| Crystal | Space group | System | Method | Remark | Result | experimental value |
|---|---|---|---|---|---|---|
| GaAg2Li | Fm-3m, No. 225 | - | PET-MAD-S 1.6 (machine-learned potential) | - | isotropic shear modulus μ (Hill approximation) 28.31 GPa; polycrystalline Young's modulus (Hill) 75.33 GPa; elastic stiffness constant C11 87.44 GPa; elastic stiffness constant C12 67.36 GPa; elastic stiffness constant C44 54.86 GPa; Poisson's ratio from the Hill-averaged bulk and shear moduli 0.331 | - |
| diamond (C) | - | pressurized to 1.5 GPa | r2SCAN+rVV10 | - | isotropic shear modulus μ (Hill approximation) 550.1 GPa; polycrystalline Young's modulus (Hill) 1182 GPa; elastic stiffness constant C11 1120 GPa; elastic stiffness constant C12 134.8 GPa; elastic stiffness constant C44 592.2 GPa | C (cubic, Fd-3m) at ambient pressure: C11 1076.4 GPa (298 K), C44 576 GPa (single crystal); C (diamond, Fd-3m) at ambient pressure: shear modulus 534 GPa (natural diamond), Young's modulus 1000 GPa (298 K), C12 124 GPa (single crystal, 298 K, adiabatic) |
| CoIrMn6N2 | Fm-3m, No. 225 | - | SevenNet-l3i5 (machine-learned potential) | - | isotropic shear modulus μ (Hill approximation) 34.57 GPa; polycrystalline Young's modulus (Hill) 94.54 GPa; elastic stiffness constant C11 159.4 GPa; elastic stiffness constant C12 98.21 GPa; elastic stiffness constant C44 37.52 GPa | - |
| TlNaH2O2 | Pm | - | MACE-MPA-0 (machine-learned potential) | doubtful: it relaxed to a cell whose proportions differ from the given one's by over 8% | isotropic shear modulus μ (Hill approximation) 4.32 GPa; polycrystalline Young's modulus (Hill) 10.90 GPa; Poisson's ratio from the Hill-averaged bulk and shear moduli 0.262; longitudinal sound speed in the polycrystalline material 1.788 km s⁻¹; polycrystalline shear wave velocity 1.016 km s⁻¹; θ_D^el 130.1 K | - |
| ScSi2TaO8 | I-4, No. 82 | - | MACE-MPA-0 (machine-learned potential) | - | isotropic shear modulus μ (Hill approximation) 93.48 GPa; polycrystalline Young's modulus (Hill) 244.6 GPa; elastic stiffness constant C11 424.7 GPa; elastic stiffness constant C12 171.4 GPa; elastic stiffness constant C13 128.8 GPa; elastic stiffness constant C33 268.9 GPa | - |
| TiBaS3 | R3m, No. 160 | - | MACE-MPA-0 (machine-learned potential) | - | isotropic shear modulus μ (Hill approximation) 18.72 GPa; polycrystalline Young's modulus (Hill) 50.46 GPa; E − E(Amm2) -0.32 meV/atom; Poisson's ratio from the Hill-averaged bulk and shear moduli 0.348; longitudinal sound speed in the polycrystalline material 4.434 km s⁻¹; polycrystalline shear wave velocity 2.141 km s⁻¹ | - |
| GeSSe | P3m1, No. 156 | - | DFT-LDA | - | isotropic shear modulus μ (Hill approximation) 21.53 GPa; polycrystalline Young's modulus (Hill) 55.40 GPa; elastic stiffness constant C11 130.7 GPa; elastic stiffness constant C12 51.19 GPa; elastic stiffness constant C13 23.24 GPa; elastic stiffness constant C33 33.37 GPa | - |
| NiFeO2 | C2/m, No. 12 | - | MACE-MPA-0 (machine-learned potential) | doubtful | isotropic shear modulus μ (Hill approximation) 56.31 GPa; polycrystalline Young's modulus (Hill) 153.8 GPa; Poisson's ratio from the Hill-averaged bulk and shear moduli 0.366; longitudinal sound speed in the polycrystalline material 6.681 km s⁻¹; polycrystalline shear wave velocity 3.072 km s⁻¹; θ_D^el 475.2 K | - |
| Se5S | C2 | - | MACE-MPA-0+D3(BJ) (machine-learned potential) | doubtful: it relaxed to a cell whose proportions differ from the given one's by over 8% | isotropic shear modulus μ (Hill approximation) 6.57 GPa; polycrystalline Young's modulus (Hill) 17.69 GPa; Poisson's ratio from the Hill-averaged bulk and shear moduli 0.346 | - |
| Al3Ga2ScN6 | Cm, No. 8 | - | PET-OMat-S (machine-learned potential) | - | isotropic shear modulus μ (Hill approximation) 89.92 GPa; polycrystalline Young's modulus (Hill) 229.4 GPa | - |
| Al2Zn3Ge3N8 | Pm, No. 6 | - | MACE-MPA-0 (machine-learned potential) | - | isotropic shear modulus μ (Hill approximation) 49.92 GPa; polycrystalline Young's modulus (Hill) 128.0 GPa | - |
| Zn2SSe | P-4m2 | - | PET-OMat-S+D3(BJ) (machine-learned potential) | - | isotropic shear modulus μ (Hill approximation) 30.67 GPa; polycrystalline Young's modulus (Hill) 80.21 GPa; elastic stiffness constant C11 120.5 GPa; elastic stiffness constant C12 31.87 GPa; elastic stiffness constant C13 56.68 GPa; elastic stiffness constant C33 93.56 GPa | - |
| Mo2HfN3 | P-3m1, No. 164 | - | PET-OMAD-S (machine-learned potential) | - | isotropic shear modulus μ (Hill approximation) 115.2 GPa; polycrystalline Young's modulus (Hill) 308.3 GPa; elastic stiffness constant C11 467.8 GPa; elastic stiffness constant C12 219.6 GPa; elastic stiffness constant C13 270.4 GPa; elastic stiffness constant C33 410.0 GPa | - |
| InGaAsBi | P3m1, No. 156 | - | SevenNet-l3i5 (machine-learned potential) | - | isotropic shear modulus μ (Hill approximation) 11.96 GPa; polycrystalline Young's modulus (Hill) 32.42 GPa; elastic stiffness constant C11 47.59 GPa; elastic stiffness constant C12 28.36 GPa; elastic stiffness constant C13 29.50 GPa; elastic stiffness constant C33 73.04 GPa | - |
| ordered In0.5Ga0.5Se0.5Te0.5 | R3m, No. 160 | - | SevenNet-0+D3(BJ) (machine-learned potential) | - | isotropic shear modulus μ (Hill approximation) 8.56 GPa; polycrystalline Young's modulus (Hill) 23.20 GPa; elastic stiffness constant C11 42.90 GPa; elastic stiffness constant C12 20.40 GPa; elastic stiffness constant C13 16.92 GPa; elastic stiffness constant C33 46.47 GPa | - |
| ordered Hg0.25Zn0.75Se | P3m1, No. 156 | - | GGA-PBEsol | - | isotropic shear modulus μ (Hill approximation) 22.86 GPa; polycrystalline Young's modulus (Hill) 60.85 GPa; elastic stiffness constant C11 88.97 GPa; elastic stiffness constant C12 45.48 GPa; elastic stiffness constant C13 39.05 GPa | - |
| normal spinel Al2MgO4 | - | - | GGA-PBEsol | - | isotropic shear modulus μ (Hill approximation) 98.45 GPa; polycrystalline Young's modulus (Hill) 252.2 GPa; elastic stiffness constant C11 267.9 GPa; elastic stiffness constant C12 154.1 GPa; elastic stiffness constant C44 142.1 GPa | shear modulus 108 GPa, Young's modulus 238 GPa (spinel, ceramic, 5% porosity), C11 279 GPa (cubic, single crystal), C12 155 GPa (single crystal), C44 156.6 GPa (spinel, single crystal, 298 K, natural crystal, adiabatic, before heat treatment, rectangular parallelepiped resonance) |
| ordered W0.75Mo0.25Fe2 | P3m1, No. 156 | - | SevenNet-0 (machine-learned potential) | - | isotropic shear modulus μ (Hill approximation) 85.45 GPa; polycrystalline Young's modulus (Hill) 232.9 GPa; elastic stiffness constant C11 423.4 GPa; elastic stiffness constant C12 231.3 GPa; elastic stiffness constant C13 209.4 GPa; elastic stiffness constant C33 400.3 GPa | - |
| TiBaO3 | Pm-3m, No. 221 | using the PbTiO3 cell parameters | GGA-PBEsol | - | isotropic shear modulus μ (Hill approximation) 130.4 GPa; polycrystalline Young's modulus (Hill) 324.7 GPa; elastic stiffness constant C11 378.7 GPa; elastic stiffness constant C12 129.5 GPa; elastic stiffness constant C44 134.3 GPa | unstrained TiBaO3 (cubic, Pm-3m): Young's modulus 120 GPa (ceramic, above Tc), C11 214 GPa, C12 140 GPa, C44 119 GPa; unstrained TiBaO3 (tetragonal, P4mm): shear modulus 67 GPa (293 K, polycrystal average from single-crystal data) |
| AlGaInAs3 | P3m1, No. 156 | - | PET-MAD-S 1.6+D3(BJ) (machine-learned potential) | - | isotropic shear modulus μ (Hill approximation) 34.56 GPa; polycrystalline Young's modulus (Hill) 87.83 GPa; elastic stiffness constant C11 114.7 GPa; elastic stiffness constant C12 40.47 GPa; elastic stiffness constant C13 33.16 GPa; elastic stiffness constant C33 132.0 GPa | - |
| Al6P5As | P-4m2, No. 115 | - | GFN1-xTB (tight binding) | - | isotropic shear modulus μ (Hill approximation) 36.15 GPa; polycrystalline Young's modulus (Hill) 92.42 GPa; elastic stiffness constant C11 125.2 GPa; elastic stiffness constant C12 29.57 GPa; elastic stiffness constant C13 53.53 GPa; elastic stiffness constant C33 101.3 GPa | - |
| NiPt2Si6 | Immm, No. 71 | - | SevenNet-l3i5 (machine-learned potential) | - | isotropic shear modulus μ (Hill approximation) 18.76 GPa; polycrystalline Young's modulus (Hill) 54.12 GPa | - |
| ZnSnCd2O4 | Amm2, No. 38 | - | PBE+D3(BJ) | - | isotropic shear modulus μ (Hill approximation) 22.34 GPa; polycrystalline Young's modulus (Hill) 61.88 GPa; Poisson's ratio from the Hill-averaged bulk and shear moduli 0.385; longitudinal sound speed in the polycrystalline material 4.106 km s⁻¹; polycrystalline shear wave velocity 1.777 km s⁻¹ | - |
| bcc Co | - | - | SevenNet-0 (machine-learned potential) | doubtful: the cell is unstable against strain in DFT | isotropic shear modulus μ (Hill approximation) 40.53 GPa; polycrystalline Young's modulus (Hill) 104.7 GPa; elastic stiffness constant C11 86.08 GPa; elastic stiffness constant C12 82.38 GPa; elastic stiffness constant C44 126.3 GPa; Poisson's ratio from the Hill-averaged bulk and shear moduli 0.291 | Co (P63/mmc): shear modulus 80 GPa (298 K), Young's modulus 210 GPa (in tension); Co (phase not stated): Poisson's ratio 0.31 (polycrystal, derived from measured elastic moduli) |
| CrMoN2 | P-3m1 | - | SevenNet-l3i5 (machine-learned potential) | - | isotropic shear modulus μ (Hill approximation) 117.2 GPa; polycrystalline Young's modulus (Hill) 308.1 GPa; elastic stiffness constant C11 385.2 GPa; elastic stiffness constant C12 196.9 GPa; elastic stiffness constant C13 179.7 GPa; elastic stiffness constant C33 675.1 GPa | - |
| Sc3BSn | Pm-3m, No. 221 | using the Sc3BPb cell parameters | GGA-PBE | - | isotropic shear modulus μ (Hill approximation) 66.02 GPa; polycrystalline Young's modulus (Hill) 154.1 GPa; elastic stiffness constant C11 183.0 GPa; elastic stiffness constant C12 24.29 GPa; elastic stiffness constant C44 58.38 GPa; Poisson's ratio from the Hill-averaged bulk and shear moduli 0.167 | - |
| MnCo | Pm-3m, No. 221 | - | MACE-MPA-0 (machine-learned potential) | - | isotropic shear modulus μ (Hill approximation) 105.5 GPa; polycrystalline Young's modulus (Hill) 264.6 GPa; elastic stiffness constant C11 271.8 GPa; elastic stiffness constant C12 133.5 GPa; elastic stiffness constant C44 139.9 GPa; Poisson's ratio from the Hill-averaged bulk and shear moduli 0.254 | - |
| BiKO2 | R-3m, No. 166 | - | MACE-MPA-0 (machine-learned potential) | - | isotropic shear modulus μ (Hill approximation) 34.22 GPa; polycrystalline Young's modulus (Hill) 87.71 GPa; elastic stiffness constant C11 128.0 GPa; elastic stiffness constant C12 45.39 GPa; elastic stiffness constant C13 38.00 GPa; elastic stiffness constant C33 106.8 GPa | - |
| FeTiSc2O6 | Amm2, No. 38 | - | MACE-MPA-0 (machine-learned potential) | - | isotropic shear modulus μ (Hill approximation) 24.11 GPa; polycrystalline Young's modulus (Hill) 66.73 GPa; Poisson's ratio from the Hill-averaged bulk and shear moduli 0.384; longitudinal sound speed in the polycrystalline material 6.746 km s⁻¹; polycrystalline shear wave velocity 2.928 km s⁻¹; θ_D^el 382.2 K | - |
| TaNbBi2 | Imm2 | - | DFT-LDA | doubtful | isotropic shear modulus μ (Hill approximation) 43.20 GPa; polycrystalline Young's modulus (Hill) 116.7 GPa; Poisson's ratio from the Hill-averaged bulk and shear moduli 0.351; longitudinal sound speed in the polycrystalline material 3.815 km s⁻¹; polycrystalline shear wave velocity 1.828 km s⁻¹; θ_D^el 217.7 K | - |
| Hf6C5 | C2/m, No. 12 | - | PET-OMAD-S (machine-learned potential) | - | isotropic shear modulus μ (Hill approximation) 142.0 GPa; polycrystalline Young's modulus (Hill) 343.8 GPa; Poisson's ratio from the Hill-averaged bulk and shear moduli 0.210; longitudinal sound speed in the polycrystalline material 5.519 km s⁻¹; polycrystalline shear wave velocity 3.343 km s⁻¹; θ_D^el 462.7 K | - |
| In3GaS6 | R3 | - | MACE-MPA-0 (machine-learned potential) | - | isotropic shear modulus μ (Hill approximation) 21.19 GPa; polycrystalline Young's modulus (Hill) 58.19 GPa; elastic stiffness constant C11 118.5 GPa; elastic stiffness constant C12 73.94 GPa; elastic stiffness constant C13 48.57 GPa; elastic stiffness constant C33 114.2 GPa | - |